| Crystal | Symmetry | Theory | Result |
|---|---|---|---|
| Na2SrUS4 | I-4m2 | r2SCAN | strontium electric field gradient (Vzz) 1.23 ×10²¹ V/m²; electric field gradient asymmetry η at the strontium nucleus 0.09; magnitude of the Sr quadrupole coupling constant 9.10 MHz; highest Sr NQR frequency 1.52 MHz |
| La5NiIn2 | Pbam | r2SCAN | nickel electric field gradient (Vzz) 12.7 ×10²¹ V/m²; electric field gradient asymmetry η at the nickel nucleus 0.04; magnitude of the Ni quadrupole coupling constant 49.7 MHz; highest Ni NQR frequency 24.8 MHz; indium electric field gradient (Vzz) 6.02 ×10²¹ V/m²; electric field gradient asymmetry η at the indium nucleus 0.35 |
| Ba6RhAu2 | P21/c | r2SCAN | rhodium electric field gradient (Vzz) -2.31 ×10²¹ V/m²; electric field gradient asymmetry η at the rhodium nucleus 0.65 |
| Sc2CrFe3 | P63/mmc | r2SCAN | scandium electric field gradient (Vzz) -1.33 ×10²¹ V/m²; electric field gradient asymmetry η at the scandium nucleus 0.00; magnitude of the Sc quadrupole coupling constant 7.05 MHz; highest Sc NQR frequency 1.51 MHz; chromium electric field gradient (Vzz) -5.08 ×10²¹ V/m²; electric field gradient asymmetry η at the chromium nucleus 0.00 |